We ran HSE06 ΔSCF on r2SCAN geometries on a Ga atom (with a share of the trapped electrons; neighbours O at 1.87, 1.89 and 1.99 Å; nearest metal Zn at 2.40 Å; 1.77 Å from the defect) at an O vacancy with one H 3.8 Å away (charge -1; as H on metal; the missing O was bonded to 2 Ga and 1 Zn; the metals nearest to the vacant site are Zn at 1.7 Å, Ga at 1.8 Å, Zn at 2.1 Å, Zn at 2.4 Å and Zn at 2.8 Å) in gallium zinc oxide (amorphous, 1 Ga per 2 Zn) (remark: not checked against measurements; a learned potential made the glass; metals trap two of the electrons, and in HSE06 such forms are almost never as stable as charge +1; without the cell's charged background, about 0.2 eV higher per unit of positive charge) and found that its Ga 2p core-level shift (CLS) from the mean Ga binding energy in the pristine film is -0.44 eV. We ran r2SCAN ΔSCF on the complex formed by Se substituting for As and Si substituting for As in zinc blende gallium arsenide (space group F-43m, no. 216) (charge 0, atom: Ga with 1 Si at 2.37 Å, 2 As at 2.45 Å and 1 Se at 2.60 Å, 2.4 Å from the defect) (remark: such values missed their lab check, which had only other elements; one k-point can split like atoms by about 0.3 eV) and found that its change in gallium 2p binding energy from its perfect-crystal value is -0.04 eV, its initial-state term of ΔE_B(Ga 2p) (defective minus perfect crystal) is -0.05 eV and its ΔE_B(Ga 2p) due to final-state effects (vs. the pristine host) is 0.01 eV. We ran r2SCAN ΔSCF on HSE06 geometries on a Ga atom (bonded to 1 O at 1.89 Å and 3 N at 1.91 to 2.00 Å; bonded to the added O; 1.3 Å into the GaN from the interface at the N face (000-1) of GaN) at an N dangling bond (backed by three Ga) with O in place of the N (charge 0; 1.0 Å into the GaN from the interface at the N face (000-1) of GaN) in a stack of slab of GaN with SiO2-covered polar faces (remark: atoms' shifts narrowly missed their lab check; one small model of the interface) and found that its Ga 2p core-level shift (CLS) from the mean binding energy inside the GaN in the absence of the defect is 0.63 eV. When a Ga atom (with a share of the trapped electrons; neighbours O at 1.86, 1.87 and 1.97 Å; nearest metal Ga at 2.39 Å; 2.34 Å from the defect) at interstitial H (charge -1; as a hydroxyl; nearest metals Ga at 2.3 Å, Zn at 2.5 Å, In at 2.6 Å, Ga at 3.1 Å and In at 3.1 Å) in amorphous oxide with a metal composition of In:Ga:Zn = 2:3:1 is calculated with r2SCAN ΔSCF (remark: not checked against measurements; a learned potential made the glass; metals trap two of the electrons, and in HSE06 such forms are almost never as stable as charge +1; includes a lasting rearrangement of the glass; without the cell's charged background, about 0.2 eV higher per unit of positive charge), the Ga 2p core-level shift (CLS) from the mean Ga binding energy in the pristine film is -0.42 eV. We ran r2SCAN ΔSCF on a Ga atom (neighbours O at 1.82, 1.83, 1.90, 2.15 and 2.26 Å; nearest metal Ga at 2.90 Å) in amorphous In-Ga oxide (In:Ga = 1:5) (defect-free, quenched sample 7) (remark: not checked against measurements; a learned potential made the glass) and found that its Ga 2p core-level shift (CLS) from the mean Ga binding energy in the pristine film is 0.27 eV. When a Ga atom (bonded to 1 O at 1.93 Å and 3 N at 1.94 to 1.95 Å; bonded to the added O; 1.6 Å into the Al0.25Ga0.75N from the interface at the N face (000-1) of Al0.25Ga0.75N) at an N dangling bond (backed by three Ga) with O in place of the N (charge 0; 1.2 Å into the Al0.25Ga0.75N from the interface at the N face (000-1) of Al0.25Ga0.75N) in a stack of Al2O3/Al0.25Ga0.75N(0001) stack is calculated with PBEsol ΔSCF on HSE06 geometries (remark: atoms' shifts narrowly missed their lab check; one small model of the interface; the glass has partly ordered), the ΔE_B(Ga 2p) relative to the same atom in the defect-free system is 0.17 eV, the initial-state Ga 2p binding energy shift relative to the same atom in the defect-free structure is 0.07 eV and the final-state contribution to the Ga 2p core-level shift relative to the same atom without the defect is 0.10 eV. We ran r2SCAN ΔSCF on a Ga atom (neighbours O at 1.79, 1.83 and 1.83 Å; H at 1.59 Å; nearest metal Ga at 3.08 Å; 1.59 Å from the defect) at an O vacancy with two H 2.7 and 4.2 Å away (charge +2; as one H on metal and a hydroxyl; the missing O was bonded to 3 Ga; the metals nearest to the vacant site are Ga at 2.0 Å, Ga at 2.1 Å, Ga at 2.4 Å, Ga at 2.8 Å and Ga at 3.4 Å) in amorphous Ga-Zn oxide (Ga:Zn = 5:1) (remark: not checked against measurements; a learned potential made the glass; without the cell's charged background, about 0.2 eV higher per unit of positive charge) and found that its Ga 2p core-level shift (CLS) from the mean Ga binding energy in the pristine film is 0.11 eV. We ran LAK ΔSCF on r2SCAN geometries on a Ga atom (with a share of the trapped electrons; neighbours O at 1.97, 2.01 and 2.04 Å; nearest metal Zn at 2.90 Å; 1.65 Å from the defect) at an O vacancy with one H 3.1 Å away (charge -1; as H on metal; the missing O was bonded to 3 Ga; the metals nearest to the vacant site are Ga at 1.6 Å, Ga at 2.3 Å, Ga at 2.6 Å, Ga at 3.0 Å and Zn at 3.2 Å) in amorphous oxide with a metal composition of In:Ga:Zn = 1:4:1 (remark: not checked against measurements; a learned potential made the glass; it may ionize in a larger cell; metals trap two of the electrons, and in HSE06 such forms are almost never as stable as charge +1; includes a lasting rearrangement of the glass; without the cell's charged background, about 0.2 eV higher per unit of positive charge) and found that its Ga 2p core-level shift (CLS) from the mean Ga binding energy in the pristine film is -1.30 eV.